Formula; System; Method; Remark; Result
Si2H6* → 2 SiH3* on F-precovered Mo(321) (10.8 F/nm²); slab cell with a surface area of 1.11 nm²; r2SCAN+rVV10//rev-vdW-DF2; "the same calculation in rev-vdW-DF2 missed its lab check on clean surfaces' barriers; an adsorbate has partly split; an adsorbed state may be short-lived; it may split as it lands; the layer rearranges into a higher form than its reference, and a lower one may exist; the barrier may be too low, as DFT didn't follow the whole path"; Ea from the adsorbed reactant 0.82 eV
surface reaction CH3CH2I_ads → C2H5_ads + I_ads on Rh(111) with 3.0 × 10¹⁴ cm⁻² of preadsorbed PF3; slab cell with a surface area of 1.01 nm²; r2SCAN+rVV10//rev-vdW-DF2; "the same calculation in rev-vdW-DF2 missed its lab check on clean surfaces' barriers; the slab's lower magnetic state isn't used"; "Ea from the adsorbed reactant 0.55 eV; Ea,rev (from separately adsorbed products) 1.92 eV; coverage-induced shift of the transition-state energy from its clean-surface value, both relative to the gas phase 0.08 eV"